Calculated properties

r2SCAN+rVV10 gives RbCeCuSe3 [Cmcm] an enthalpy of formation of -1.47 eV per atom.
DFT (r2SCAN) gives RbHB2P2O9 [P21/c] a mean Rb Bader volume of 27.5 Å^3, a mean H Bader volume of 1.1 Å^3, a mean B Bader volume of 1.1 Å^3, a mean P Bader volume of 2.7 Å^3 and a mean O Bader volume of 15.6 Å^3.
DFT (r2SCAN) gives K$_2$Zn$_5$P$_4$ [Cmcm, no. 63] a splitting of the top two valence bands of 0.00 eV.
DFT (r2SCAN) predicts that La5YAl6 [Immm] has a plasma energy of 2.79 eV, a v$_F$,rms of 5.13 ×10⁵ m/s, a figure of merit ρ$_{0λ}$ of 35.9 ×10⁻¹⁶ Ω m², a minimum plasma frequency of 2.61 eV, a largest intraband plasma frequency of 3.04 eV and a ρ × λ (best axis) of 30.7 ×10⁻¹⁶ Ω m².
DFT (r2SCAN) gives CuPaBO$_5$ [C2/c, no. 15] a m$_e$* at 16° from the ab-plane normal of 6.2 m₀, a m$_e$*[010] of 9.5 m₀ and a m$_e$* at 16° from a of 11 m₀.
r2SCAN+rVV10 predicts that Nb$_2$CSe$_2$ [R$\bar{3}$m, no. 166] has a niobium 4d occupation number per atom of 4.0, a carbon 2p occupation number per atom of 3.2, an occupied C 2p band centre relative to E$_F$ of -4.52 eV, a selenium 4p occupation number per atom of 4.3 and an occupied Se 4p band centre relative to E$_F$ of -3.26 eV.
DFT (r2SCAN) gives V$_2$W$_6$Mo [P$\bar{3}$m1, no. 164] an electronic density of states at the Fermi level N(E$_F$) of 0.40 per eV per atom.
r2SCAN+rVV10 predicts that La$_3$GeP [Pmmn, no. 59] has an orbital-resolved DOS at E$_F$ for La 5d (eV⁻¹ per La atom) of 0.77, an orbital-resolved DOS at E$_F$ for La 4f (eV⁻¹ per La atom) of 0.071, an orbital-resolved DOS at E$_F$ for Ge 4s (eV⁻¹ per Ge atom) of 0.010, an orbital-resolved DOS at E$_F$ for Ge 4p (eV⁻¹ per Ge atom) of 0.17 and an orbital-resolved DOS at E$_F$ for P 3p (eV⁻¹ per P atom) of 0.098.